Relaxed structures from a DFT study of Nb on Mo's site beside C on S's site in free-standing monolayer 2H-MoS2

They can include metastable forms and reference structures, such as a clean host or a free molecule. Learned potentials proposed many of the starting structures, and made any amorphous part.

A slab (CMo35NbS71, charge -1), relaxed in r2SCAN+rVV10:
108
Lattice="19.0338 0 0 -9.5169 16.4837 0 0 0 19" pbc="T T F"
S 0 1.881 7.84
S 3.201 1.819 7.99
S 6.357 1.829 8.035
S 9.517 1.832 8.047
S 12.676 1.829 8.035
S 15.833 1.819 7.99
S -1.599 4.636 7.972
S 1.598 4.636 7.972
S 4.762 4.582 8.028
S 7.933 4.578 8.047
S 11.101 4.578 8.047
S 14.271 4.582 8.027
S -3.178 7.348 8.027
S 3.178 7.348 8.027
S 6.346 7.327 8.045
S 12.687 7.327 8.045
S 0 7.364 8.009
S -4.755 10.072 8.042
S -1.586 10.086 8.035
S 1.586 10.086 8.035
S 4.754 10.072 8.042
S 7.929 10.069 8.046
S 11.104 10.069 8.046
S -6.326 12.799 8.032
S -3.161 12.815 8.038
S 0 12.822 8.041
S 3.161 12.815 8.038
S 6.325 12.799 8.032
S 9.517 12.815 8.033
S -7.865 15.521 7.969
S 7.865 15.521 7.969
S -4.723 15.552 8.019
S -1.576 15.564 8.04
S 1.575 15.564 8.04
S 4.723 15.551 8.019
S 9.517 7.325 8.051
Nb 0 0 9.498
Mo -1.57 2.775 9.484
Mo 1.57 2.776 9.485
Mo 0 5.52 9.541
Mo 4.751 2.739 9.569
Mo 7.929 2.746 9.601
Mo 11.105 2.746 9.6
Mo 14.283 2.739 9.568
Mo -3.165 5.509 9.565
Mo 3.164 5.51 9.565
Mo 6.34 5.492 9.596
Mo 9.517 5.493 9.605
Mo 12.693 5.492 9.595
Mo -4.755 8.243 9.597
Mo 4.755 8.243 9.597
Mo 7.929 8.241 9.604
Mo 11.104 8.241 9.604
Mo -1.586 8.253 9.583
Mo 1.585 8.253 9.583
Mo -6.337 10.983 9.598
Mo -3.168 10.989 9.597
Mo 0 10.993 9.596
Mo 3.168 10.989 9.598
Mo 6.337 10.983 9.598
Mo 9.517 10.99 9.596
Mo -7.911 13.725 9.572
Mo -4.746 13.729 9.588
Mo -1.582 13.735 9.598
Mo 1.582 13.735 9.598
Mo 4.746 13.729 9.588
Mo 7.911 13.725 9.572
Mo -6.317 16.472 9.555
Mo -3.162 16.479 9.59
Mo 0 16.482 9.601
Mo 3.161 16.478 9.59
Mo 6.317 16.472 9.555
C 0 1.876 10.36
S 3.114 1.825 11.086
S 6.327 1.829 11.143
S 12.707 1.829 11.143
S 15.92 1.826 11.086
S -1.558 4.563 11.092
S 1.558 4.563 11.092
S 4.735 4.571 11.13
S 14.299 4.571 11.13
S -3.161 7.323 11.141
S 0 7.323 11.127
S 3.161 7.323 11.141
S -6.338 12.821 11.144
S 6.338 12.821 11.144
S 9.517 12.838 11.131
S -7.91 15.58 11.117
S -4.754 15.568 11.136
S 4.754 15.568 11.136
S 7.91 15.58 11.117
S 9.517 1.831 11.157
S 7.923 4.577 11.156
S 11.11 4.577 11.156
S 6.338 7.322 11.154
S 9.517 7.326 11.16
S 12.696 7.322 11.154
S -4.753 10.071 11.155
S -1.583 10.072 11.15
S 1.583 10.072 11.151
S 4.752 10.071 11.156
S 7.93 10.077 11.155
S 11.104 10.077 11.155
S -3.169 12.82 11.153
S 0 12.819 11.155
S 3.169 12.82 11.153
S -1.586 15.567 11.155
S 1.586 15.567 11.155

A slab (CMo35NbS71, charge -1, net moment 2 μB), relaxed in r2SCAN+rVV10:
108
Lattice="19.0338 0 0 -9.5169 16.4837 0 0 0 19" pbc="T T F"
S 0 1.874 7.845
S 3.195 1.822 7.986
S 6.354 1.831 8.027
S 9.517 1.831 8.036
S 12.68 1.831 8.026
S 15.838 1.822 7.984
S -1.593 4.604 8
S 1.593 4.606 7.999
S 4.764 4.585 8.025
S 7.933 4.582 8.038
S 11.101 4.582 8.038
S 14.271 4.586 8.025
S -3.173 7.335 8.033
S 0 7.342 8.025
S 3.174 7.336 8.033
S 6.345 7.331 8.042
S 9.517 7.329 8.044
S 12.69 7.331 8.042
S -4.753 10.071 8.042
S -1.584 10.075 8.04
S 1.584 10.075 8.04
S 4.753 10.071 8.041
S 7.929 10.073 8.043
S 11.106 10.074 8.044
S -6.33 12.805 8.031
S -3.163 12.813 8.037
S 0 12.816 8.039
S 3.164 12.813 8.036
S 6.331 12.805 8.03
S 9.517 12.817 8.031
S -7.882 15.532 7.971
S 7.883 15.531 7.968
S -4.729 15.555 8.018
S -1.577 15.562 8.033
S 1.577 15.562 8.032
S 4.731 15.556 8.017
Nb -0.003 0.022 9.501
Mo 15.835 0.007 9.55
Mo -1.561 2.731 9.517
Mo 1.558 2.734 9.518
Mo 3.201 0.006 9.552
Mo 7.931 2.747 9.59
Mo 11.103 2.747 9.59
Mo 14.277 2.75 9.568
Mo 4.758 2.75 9.569
Mo -3.173 5.498 9.576
Mo 0.001 5.507 9.566
Mo 3.174 5.498 9.575
Mo 6.344 5.495 9.59
Mo 9.517 5.496 9.596
Mo 12.691 5.495 9.59
Mo -4.754 8.242 9.597
Mo -1.584 8.242 9.592
Mo 1.585 8.242 9.591
Mo 4.755 8.242 9.597
Mo 7.93 8.243 9.599
Mo 11.104 8.243 9.599
Mo -6.336 10.987 9.597
Mo -3.168 10.987 9.598
Mo 0 10.988 9.597
Mo 3.168 10.987 9.597
Mo 6.337 10.987 9.596
Mo 9.517 10.993 9.594
Mo -7.917 13.729 9.574
Mo -4.75 13.732 9.587
Mo -1.582 13.734 9.594
Mo 1.583 13.734 9.593
Mo 4.75 13.732 9.585
Mo 7.918 13.729 9.573
Mo -3.162 16.481 9.583
Mo 0 16.482 9.592
Mo 3.163 16.481 9.582
C 0.002 1.964 10.513
S 3.135 1.834 11.109
S 6.334 1.832 11.137
S 9.517 1.831 11.146
S 12.701 1.831 11.136
S 15.898 1.832 11.109
S -1.57 4.548 11.112
S 1.571 4.55 11.113
S 4.749 4.571 11.134
S 7.928 4.577 11.148
S 11.107 4.577 11.148
S 14.285 4.571 11.134
S -3.166 7.316 11.147
S 0 7.316 11.142
S 3.166 7.316 11.146
S -6.34 12.825 11.143
S -3.17 12.822 11.15
S 3.171 12.822 11.149
S 6.34 12.825 11.142
S 9.517 12.838 11.133
S -7.918 15.595 11.111
S -4.756 15.576 11.13
S -1.585 15.568 11.147
S 1.586 15.568 11.147
S 4.758 15.576 11.128
S 7.917 15.594 11.111
S 6.341 7.324 11.151
S 9.517 7.327 11.154
S 12.693 7.323 11.151
S -4.753 10.071 11.155
S -1.583 10.069 11.153
S 1.584 10.069 11.152
S 4.754 10.072 11.154
S 7.93 10.079 11.151
S 11.104 10.079 11.151
S 0.001 12.82 11.152

A slab (CMo35NbS71, charge -2, net moment 1 μB), relaxed in r2SCAN+rVV10:
108
Lattice="19.0338 0 0 -9.5169 16.4837 0 0 0 19" pbc="T T F"
S 0.001 1.88 7.828
S 3.183 1.825 8.008
S 6.35 1.827 8.049
S 12.684 1.827 8.048
S 15.851 1.825 8.007
S -1.591 4.62 7.996
S 1.592 4.62 7.997
S 4.759 4.581 8.043
S 14.275 4.581 8.042
S -3.173 7.342 8.045
S 3.173 7.342 8.045
S 0 7.356 8.03
S -6.329 12.806 8.047
S 6.329 12.806 8.046
S 9.517 12.815 8.047
S -7.88 15.53 7.984
S 7.88 15.53 7.984
S -4.734 15.556 8.035
S 4.734 15.556 8.034
S 9.517 1.829 8.061
S 7.931 4.576 8.062
S 11.103 4.576 8.061
S 6.343 7.327 8.061
S 9.517 7.325 8.066
S 12.691 7.327 8.061
S -4.753 10.073 8.059
S -1.585 10.084 8.054
S 1.584 10.084 8.054
S 4.753 10.073 8.059
S 7.928 10.071 8.061
S 11.106 10.071 8.061
S -3.163 12.817 8.055
S 0 12.822 8.057
S 3.163 12.817 8.054
S -1.579 15.564 8.056
S 1.579 15.564 8.055
Nb 0 0.049 9.513
Mo -1.533 2.752 9.51
Mo 1.533 2.752 9.511
Mo 4.748 2.743 9.585
Mo 7.927 2.743 9.614
Mo 11.107 2.743 9.613
Mo 14.286 2.743 9.583
Mo -3.165 5.503 9.584
Mo 0 5.513 9.564
Mo 3.165 5.504 9.585
Mo 6.339 5.492 9.61
Mo 9.517 5.491 9.618
Mo 12.695 5.492 9.609
Mo -4.752 8.243 9.612
Mo 4.752 8.243 9.613
Mo 7.928 8.241 9.618
Mo 11.106 8.241 9.618
Mo -1.583 8.25 9.602
Mo 1.583 8.25 9.602
Mo -6.336 10.987 9.613
Mo -3.167 10.991 9.614
Mo 0 10.993 9.613
Mo 3.167 10.991 9.614
Mo 6.336 10.987 9.613
Mo 9.517 10.99 9.61
Mo -7.918 13.727 9.587
Mo -4.749 13.733 9.604
Mo -1.583 13.735 9.614
Mo 1.583 13.735 9.614
Mo 4.749 13.733 9.603
Mo 7.918 13.727 9.587
Mo -6.329 16.474 9.57
Mo -3.167 16.478 9.604
Mo 0 16.48 9.615
Mo 3.167 16.478 9.603
Mo 6.33 16.474 9.569
C 0 1.887 10.525
S 3.102 1.833 11.106
S 15.931 1.833 11.104
S -1.558 4.548 11.115
S 1.557 4.549 11.116
S 4.735 4.568 11.146
S 14.299 4.568 11.145
S 0 7.318 11.147
S 9.517 12.838 11.146
S -7.928 15.589 11.137
S 4.765 15.573 11.149
S 7.927 15.589 11.136
S 6.322 1.829 11.157
S 9.517 1.829 11.169
S 12.712 1.829 11.156
S 7.923 4.574 11.168
S 11.111 4.574 11.168
S -3.159 7.317 11.158
S 3.159 7.318 11.159
S 6.336 7.322 11.168
S 9.517 7.325 11.172
S 12.697 7.321 11.168
S -4.752 10.072 11.17
S -1.583 10.072 11.167
S 1.583 10.072 11.167
S 4.752 10.073 11.17
S 7.929 10.079 11.168
S 11.104 10.079 11.168
S -6.342 12.827 11.16
S -3.171 12.823 11.168
S 0 12.821 11.171
S 3.171 12.823 11.168
S 6.342 12.828 11.159
S -4.765 15.573 11.151
S -1.588 15.568 11.168
S 1.589 15.568 11.168

A slab (CMo35NbS71, charge +1), relaxed in HSE06:
108
Lattice="18.902 0 0 -9.451 16.3696 0 0 0 19" pbc="T T F"
S 3.271 1.797 7.891
S 15.632 1.8 7.894
S -1.625 4.587 7.92
S 1.624 4.594 7.91
S 7.826 15.409 7.944
S -0.004 1.842 7.96
S 6.353 1.817 7.968
S 9.451 1.817 7.984
S 12.55 1.818 7.97
S 4.769 4.567 7.969
S 7.892 4.562 7.988
S 11.012 4.562 7.99
S 14.135 4.567 7.974
S -3.17 7.291 7.986
S -0.001 7.271 7.983
S 3.171 7.293 7.982
S 6.315 7.296 7.996
S 9.452 7.293 8.003
S 12.589 7.295 7.999
S -4.725 10.002 8.003
S -1.576 9.991 7.997
S 1.575 9.992 7.996
S 4.726 10.003 8
S 7.88 10.013 8.01
S 11.024 10.013 8.011
S -6.286 12.711 8.001
S -3.141 12.714 7.996
S -0.001 12.713 7.995
S 3.14 12.715 7.994
S 6.286 12.71 8
S 9.451 12.737 8.012
S -7.827 15.412 7.95
S -4.684 15.438 7.977
S -1.56 15.443 7.983
S 1.559 15.444 7.982
S 4.684 15.439 7.976
Mo 1.734 2.767 9.414
Mo 17.168 2.756 9.424
Mo 3.202 0.025 9.497
Mo 15.701 0.026 9.496
Mo 4.779 2.737 9.502
Mo 7.892 2.734 9.533
Mo 11.01 2.734 9.534
Mo 14.123 2.737 9.506
Mo 0.002 5.432 9.502
Mo 3.174 5.465 9.512
Mo 6.318 5.47 9.535
Mo 9.451 5.469 9.545
Mo 12.585 5.47 9.538
Mo 15.729 5.464 9.518
Mo -1.579 8.166 9.539
Mo 1.58 8.166 9.537
Mo 4.731 8.187 9.547
Mo 14.172 8.187 9.55
Mo 0 10.896 9.546
Mo 3.145 10.901 9.548
Mo -7.847 13.631 9.549
Mo -4.711 13.632 9.542
Mo -1.569 13.63 9.542
Mo 1.569 13.63 9.541
Mo 4.711 13.631 9.54
Mo 7.847 13.629 9.547
Nb 9.442 16.299 9.507
Mo -3.124 16.368 9.526
Mo 0 16.364 9.535
Mo 3.123 16.367 9.525
Mo 7.88 8.196 9.555
Mo 11.023 8.196 9.556
Mo -6.292 10.907 9.558
Mo -3.145 10.901 9.551
Mo 6.293 10.907 9.556
Mo 9.451 10.924 9.561
C 0.008 2.05 9.949
S 3.182 1.832 11.046
S -1.587 4.51 11.043
S 1.59 4.512 11.041
S 6.321 1.82 11.074
S 9.45 1.817 11.086
S 12.579 1.819 11.075
S 15.718 1.827 11.051
S 4.747 4.547 11.066
S 14.155 4.547 11.07
S 7.882 4.552 11.089
S 11.019 4.552 11.09
S 0.001 7.233 11.07
S -3.155 7.26 11.09
S 3.157 7.26 11.086
S 6.306 7.279 11.097
S 9.451 7.282 11.103
S 12.596 7.279 11.099
S -4.718 9.997 11.105
S -1.571 9.981 11.094
S 1.572 9.98 11.093
S 4.718 9.997 11.103
S 7.875 10.011 11.107
S 11.027 10.011 11.109
S -6.28 12.726 11.1
S -3.141 12.725 11.095
S 0 12.718 11.093
S 3.141 12.724 11.093
S 6.278 12.725 11.098
S 9.45 12.751 11.096
S -7.825 15.482 11.068
S -4.704 15.472 11.067
S -1.568 15.455 11.086
S 1.568 15.454 11.085
S 4.705 15.471 11.065
S 7.82 15.479 11.073

A slab (CMo35NbS71, net moment 1 μB), relaxed in HSE06:
108
Lattice="18.902 0 0 -9.451 16.3696 0 0 0 19" pbc="T T F"
S 3.23 1.806 7.907
S 15.671 1.807 7.906
S -0.001 1.857 7.914
S -1.614 4.604 7.91
S 1.613 4.607 7.907
S -7.807 15.398 7.914
S 7.806 15.396 7.91
S 6.335 1.817 7.971
S 9.451 1.818 7.987
S 12.567 1.818 7.971
S 4.751 4.561 7.971
S 7.885 4.554 7.989
S 11.018 4.554 7.99
S 14.152 4.561 7.972
S -3.164 7.297 7.975
S 0 7.295 7.964
S 3.164 7.298 7.974
S 6.308 7.285 7.992
S 9.451 7.281 7.998
S 12.594 7.285 7.993
S -4.722 10.001 7.992
S -1.575 10.005 7.985
S 1.575 10.005 7.985
S 4.722 10.001 7.991
S 7.876 10.002 7.997
S 11.027 10.002 7.997
S -6.279 12.704 7.982
S -3.139 12.72 7.986
S 0 12.724 7.988
S 3.139 12.721 7.985
S 6.279 12.703 7.981
S 9.451 12.722 7.988
S -4.684 15.441 7.966
S 4.685 15.442 7.966
S -1.561 15.451 7.982
S 1.561 15.451 7.981
Mo 1.66 2.778 9.413
Mo 17.24 2.772 9.415
Nb 9.447 16.296 9.444
Mo 3.191 0.007 9.486
Mo 15.713 0.008 9.485
Mo 4.752 2.728 9.501
Mo 7.883 2.73 9.534
Mo 11.019 2.731 9.534
Mo 14.151 2.727 9.502
Mo -3.157 5.473 9.507
Mo 0.001 5.458 9.483
Mo 3.157 5.473 9.505
Mo 6.308 5.463 9.533
Mo 9.451 5.461 9.543
Mo 12.594 5.463 9.534
Mo -4.726 8.187 9.54
Mo -1.578 8.183 9.525
Mo 1.578 8.183 9.525
Mo 4.727 8.187 9.539
Mo 7.877 8.188 9.546
Mo 11.026 8.188 9.546
Mo -6.291 10.905 9.543
Mo -3.145 10.908 9.54
Mo 0 10.907 9.537
Mo 3.145 10.908 9.539
Mo 6.291 10.905 9.542
Mo 9.451 10.914 9.542
Mo -7.849 13.622 9.519
Mo -4.713 13.632 9.529
Mo -1.57 13.636 9.536
Mo 1.57 13.636 9.536
Mo 4.712 13.632 9.528
Mo 7.848 13.621 9.518
Mo -3.131 16.367 9.523
Mo 0 16.366 9.535
Mo 3.131 16.367 9.523
C 0.004 1.937 10.085
S 3.139 1.826 11.027
S 15.762 1.824 11.028
S -1.567 4.522 11.029
S 1.568 4.525 11.029
S -7.841 15.47 11.047
S 7.839 15.469 11.049
S 6.303 1.819 11.072
S 9.451 1.817 11.084
S 12.599 1.818 11.072
S 4.724 4.544 11.06
S 7.875 4.548 11.086
S 11.027 4.548 11.087
S 14.178 4.543 11.061
S -3.146 7.269 11.078
S 0 7.252 11.057
S 3.147 7.269 11.077
S 6.3 7.275 11.089
S 9.451 7.278 11.094
S 12.603 7.275 11.09
S -4.718 9.999 11.092
S -1.571 9.992 11.084
S 1.572 9.992 11.083
S 4.718 9.999 11.091
S 7.875 10.008 11.092
S 11.027 10.008 11.092
S -6.287 12.727 11.082
S -3.145 12.729 11.085
S 0 12.725 11.086
S 3.145 12.729 11.084
S 6.286 12.727 11.081
S 9.45 12.747 11.069
S -4.715 15.467 11.059
S -1.572 15.457 11.082
S 1.572 15.457 11.082
S 4.716 15.467 11.058

A slab (CMo35NbS71, net moment 1 μB), relaxed in HSE06:
108
Lattice="18.902 0 0 -9.451 16.3696 0 0 0 19" pbc="T T F"
S 3.231 1.808 7.906
S 15.671 1.809 7.906
S 0 1.859 7.912
S -1.614 4.607 7.908
S 1.614 4.609 7.907
S -7.807 15.399 7.912
S 7.806 15.398 7.911
S 6.335 1.819 7.972
S 9.451 1.82 7.988
S 12.567 1.819 7.972
S 4.75 4.563 7.972
S 7.885 4.556 7.99
S 11.017 4.556 7.99
S 14.152 4.563 7.972
S -3.164 7.299 7.975
S 0 7.297 7.964
S 3.164 7.299 7.975
S 6.308 7.286 7.992
S 9.451 7.283 7.998
S 12.594 7.286 7.992
S -4.722 10.002 7.992
S -1.575 10.007 7.986
S 1.575 10.007 7.986
S 4.722 10.002 7.992
S 7.875 10.004 7.997
S 11.027 10.004 7.997
S -6.278 12.705 7.982
S -3.139 12.722 7.987
S 0 12.726 7.989
S 3.139 12.722 7.986
S 6.278 12.705 7.981
S 9.451 12.724 7.987
S -4.684 15.444 7.967
S 4.684 15.444 7.966
S -1.561 15.452 7.982
S 1.561 15.452 7.982
Mo 1.661 2.778 9.411
Mo 17.241 2.777 9.412
Nb 9.449 16.299 9.444
Mo 3.19 0.009 9.485
Mo 6.32 0 9.524
Mo 12.582 0 9.523
Mo 15.712 0.01 9.485
Mo 4.751 2.729 9.502
Mo 7.883 2.732 9.535
Mo 11.019 2.732 9.535
Mo 14.151 2.729 9.502
Mo -3.157 5.475 9.506
Mo 0 5.459 9.482
Mo 3.157 5.475 9.506
Mo 6.308 5.465 9.534
Mo 9.451 5.463 9.543
Mo 12.594 5.464 9.534
Mo -4.726 8.188 9.54
Mo -1.578 8.184 9.525
Mo 1.578 8.184 9.525
Mo 4.726 8.188 9.54
Mo 7.877 8.19 9.546
Mo 11.025 8.19 9.546
Mo -6.291 10.906 9.542
Mo -3.145 10.909 9.54
Mo 0 10.909 9.537
Mo 3.145 10.909 9.54
Mo 6.291 10.906 9.542
Mo 9.451 10.916 9.541
Mo -7.848 13.623 9.518
Mo -4.712 13.633 9.529
Mo -1.57 13.637 9.537
Mo 1.57 13.637 9.537
Mo 4.713 13.633 9.528
Mo 7.848 13.623 9.518
Mo 0 16.368 9.536
C 0.002 1.94 10.084
S 3.137 1.828 11.027
S 15.764 1.828 11.028
S -1.567 4.524 11.028
S 1.567 4.524 11.028
S -7.841 15.472 11.047
S 7.84 15.471 11.048
S 6.303 1.82 11.073
S 9.451 1.819 11.085
S 12.599 1.82 11.073
S 4.724 4.545 11.06
S 14.178 4.545 11.061
S 7.875 4.55 11.087
S 11.027 4.55 11.087
S -3.146 7.27 11.078
S 0 7.253 11.057
S 3.147 7.27 11.078
S 6.3 7.277 11.09
S 9.451 7.279 11.094
S 12.602 7.277 11.09
S -4.718 10.001 11.092
S -1.571 9.994 11.084
S 1.572 9.994 11.084
S 4.718 10.001 11.092
S 7.875 10.01 11.092
S 11.027 10.01 11.092
S -6.287 12.729 11.081
S -3.145 12.731 11.085
S 0 12.727 11.087
S 3.145 12.731 11.085
S 6.287 12.729 11.081
S 9.451 12.748 11.068
S -4.716 15.469 11.059
S -1.572 15.459 11.083
S 1.572 15.459 11.083
S 4.717 15.47 11.058

A slab (CMo35NbS71, charge -1), relaxed in HSE06:
108
Lattice="18.902 0 0 -9.451 16.3696 0 0 0 19" pbc="T T F"
S 0 1.868 7.858
S 3.188 1.809 7.977
S 6.318 1.817 8.031
S 9.451 1.819 8.048
S 12.584 1.817 8.032
S 15.713 1.809 7.978
S 7.879 4.547 8.047
S 11.023 4.547 8.047
S -1.593 4.61 7.962
S 1.593 4.61 7.961
S 4.733 4.553 8.024
S 14.169 4.553 8.025
S -3.158 7.298 8.023
S 0 7.314 8.005
S 3.158 7.299 8.023
S 6.303 7.276 8.043
S 9.451 7.272 8.05
S 12.599 7.275 8.043
S -4.721 10.001 8.038
S -1.574 10.016 8.031
S 1.575 10.017 8.032
S 4.721 10.002 8.038
S 7.874 9.996 8.041
S 11.028 9.996 8.041
S -6.28 12.707 8.023
S -3.138 12.726 8.033
S 0 12.733 8.038
S 3.138 12.726 8.034
S 6.28 12.707 8.024
S 9.451 12.721 8.024
S -7.807 15.405 7.95
S -4.689 15.444 8.011
S 4.689 15.444 8.013
S 7.806 15.405 7.951
S -1.563 15.457 8.037
S 1.564 15.457 8.038
Mo -1.577 2.765 9.465
Mo 1.577 2.765 9.464
Mo 0 5.479 9.525
Nb 9.451 16.35 9.472
Mo -6.275 16.36 9.534
Mo 6.275 16.36 9.536
Mo 4.722 2.72 9.555
Mo 7.875 2.727 9.592
Mo 11.027 2.727 9.593
Mo 14.18 2.72 9.557
Mo -3.144 5.474 9.553
Mo 3.144 5.474 9.552
Mo 6.298 5.455 9.586
Mo 9.451 5.455 9.597
Mo 12.604 5.455 9.587
Mo -4.723 8.187 9.586
Mo -1.575 8.196 9.57
Mo 1.575 8.196 9.571
Mo 4.723 8.186 9.586
Mo 7.875 8.183 9.593
Mo 11.027 8.183 9.593
Mo -6.293 10.906 9.584
Mo -3.146 10.913 9.585
Mo 0 10.916 9.584
Mo 3.146 10.913 9.586
Mo 6.293 10.906 9.585
Mo 9.451 10.911 9.581
Mo -7.855 13.626 9.553
Mo -4.714 13.634 9.573
Mo -1.571 13.64 9.587
Mo 1.571 13.64 9.588
Mo 4.714 13.634 9.574
Mo 7.855 13.626 9.553
Mo -3.139 16.365 9.577
Mo 0 16.367 9.592
Mo 3.139 16.365 9.578
C 0 1.864 10.306
S 3.094 1.813 11.061
S 6.283 1.816 11.124
S 9.451 1.817 11.141
S 12.619 1.816 11.125
S 15.808 1.813 11.062
S -1.549 4.531 11.07
S 1.549 4.531 11.069
S 4.702 4.539 11.11
S 7.868 4.545 11.14
S 11.033 4.545 11.14
S 14.2 4.539 11.111
S -3.139 7.272 11.121
S 0 7.269 11.104
S 3.139 7.272 11.121
S 6.294 7.272 11.136
S 9.451 7.276 11.142
S 12.608 7.272 11.136
S -4.72 10.003 11.135
S -1.573 10.002 11.13
S 1.572 10.002 11.131
S 4.72 10.002 11.135
S 7.876 10.008 11.134
S 11.027 10.009 11.133
S -6.296 12.733 11.12
S -3.15 12.732 11.132
S 0 12.731 11.136
S 3.149 12.732 11.133
S 6.296 12.733 11.121
S 9.451 12.748 11.104
S -7.856 15.469 11.092
S -4.727 15.462 11.11
S -1.577 15.458 11.136
S 1.576 15.459 11.136
S 4.727 15.462 11.111
S 7.856 15.47 11.093

A slab (CMo35NbS71, charge -2, net moment 1 μB), relaxed in HSE06:
108
Lattice="18.902 0 0 -9.451 16.3696 0 0 0 19" pbc="T T F"
S 0 1.868 7.844
S 3.161 1.811 8.013
S 15.74 1.811 8.013
S 4.726 4.549 8.045
S 14.176 4.549 8.046
S -1.58 4.588 8
S 1.58 4.588 8
S -3.151 7.289 8.047
S 0 7.303 8.033
S 3.151 7.289 8.046
S -7.825 15.42 7.989
S -4.703 15.448 8.038
S 4.703 15.448 8.039
S 7.824 15.42 7.989
S 6.305 1.814 8.051
S 9.451 1.816 8.062
S 12.597 1.814 8.051
S 7.876 4.544 8.061
S 11.026 4.544 8.062
S 6.299 7.275 8.061
S 9.451 7.273 8.065
S 12.603 7.275 8.061
S -4.72 10.003 8.06
S -1.574 10.013 8.055
S 1.574 10.013 8.055
S 4.72 10.003 8.06
S 7.873 10 8.062
S 11.029 10 8.062
S -6.287 12.717 8.05
S -3.142 12.728 8.057
S 0 12.733 8.059
S 3.142 12.728 8.057
S 6.287 12.717 8.05
S 9.451 12.725 8.052
S -1.569 15.456 8.057
S 1.569 15.456 8.057
Nb 0 0.045 9.513
Mo -1.526 2.735 9.508
Mo 1.526 2.735 9.509
Mo 4.716 2.724 9.58
Mo 7.872 2.724 9.606
Mo 11.03 2.724 9.606
Mo 14.186 2.724 9.58
Mo -3.144 5.465 9.579
Mo 0 5.475 9.559
Mo 3.144 5.465 9.579
Mo 6.296 5.453 9.602
Mo 9.451 5.452 9.61
Mo 12.606 5.453 9.602
Mo -4.719 8.185 9.605
Mo -1.573 8.193 9.595
Mo 1.573 8.193 9.595
Mo 4.719 8.185 9.605
Mo 7.873 8.183 9.61
Mo 11.029 8.183 9.61
Mo -6.292 10.909 9.607
Mo -3.146 10.913 9.607
Mo 0 10.916 9.606
Mo 3.145 10.913 9.607
Mo 6.292 10.909 9.607
Mo 9.451 10.911 9.604
Mo -7.863 13.628 9.585
Mo -4.717 13.637 9.599
Mo -1.572 13.639 9.607
Mo 1.572 13.639 9.607
Mo 4.717 13.637 9.599
Mo 7.863 13.628 9.585
Mo -6.285 16.36 9.567
Mo -3.145 16.364 9.598
Mo 0 16.366 9.608
Mo 3.145 16.364 9.599
Mo 6.285 16.36 9.567
C 0 1.875 10.523
S 3.083 1.821 11.094
S 6.279 1.817 11.143
S 12.623 1.816 11.143
S 15.82 1.821 11.094
S -1.548 4.518 11.104
S 1.548 4.519 11.105
S 4.703 4.537 11.132
S 14.199 4.537 11.132
S -3.138 7.267 11.144
S 0 7.267 11.133
S 3.138 7.267 11.144
S -6.298 12.736 11.147
S 6.298 12.736 11.147
S 9.451 12.746 11.134
S -7.87 15.477 11.129
S -4.732 15.465 11.137
S 4.732 15.465 11.138
S 7.87 15.477 11.129
S 9.451 1.817 11.153
S 7.868 4.543 11.152
S 11.034 4.543 11.152
S 6.293 7.27 11.152
S 9.451 7.273 11.155
S 12.609 7.27 11.152
S -4.719 10.001 11.155
S -1.572 10.002 11.152
S 1.572 10.001 11.152
S 4.719 10.001 11.155
S 7.874 10.006 11.153
S 11.028 10.006 11.153
S -3.149 12.733 11.153
S 0 12.731 11.156
S 3.149 12.733 11.153
S -1.577 15.46 11.153
S 1.577 15.459 11.153
